Within r²SCAN, Zn5S4Se in R3m is found to have a softest optical mode frequency at q = 0 (negative if unstable) of 44.48 cm⁻¹, a mean clamped-ion dielectric constant of 5.623, a n_avg (long-wavelength limit, mean over directions) of 2.371 and a ne − no of -0.003.
Within r²SCAN, ScAlN2 in P3m1 ((11-20) biaxial strain, ε = -1%) is found to have a lattice constant a of 3.307 Å, a lattice constant c of 5.132 Å, a ρ_calc of 3.383 g/cm3, an average nearest-neighbour interatomic distance of 1.930 Å, a smallest first-neighbour distance of aluminum of 1.868 Å and a longest Al bond length in the first coordination shell of 1.983 Å.
V2PdN in R-3m was studied in r²SCAN, where its phonon resistivity ρph perpendicular to c at T = 300 K equals 22.69 μΩ·cm, its c-axis resistivity due to electron-phonon scattering at 300 K equals 49.48 μΩ·cm, its λ equals 0.794 and its electron mean free path at 300 K equals 2.961 nm.
HfNb2N in P4/nmm ((001) biaxial strain, ε = +2%) was studied in HSE (remark: without LO-TO splitting), where its maximum zone-center phonon frequency (no LO-TO splitting) equals 569 cm⁻¹.